Simulation summary

r²SCAN run on Mg1 Rh1 (space group P21, monoclinic), NM calculation finished: ρ = 6.63 g/cm3, atomisation energy per atom = 3.90 eV atom⁻¹, DOS(EF) = 0.892 per eV per atom
r²SCAN run on HfWO4 (space group P21/c) finished: ΔEf = -2.9 eV atom⁻¹
r²SCAN run on Rh1 Ta2 Zn1 (space group P4/mmm, tetragonal) finished: ΔEf = -0.4 eV atom⁻¹
r²SCAN run on Co6Ir (space group Fm-3m) finished: ρ = 10.10 g/cm3, energy relative to the most stable decomposition products = 244 meV atom⁻¹, atomisation energy per atom = 4.83 eV atom⁻¹, DOS(EF) = 0.71 per eV per atom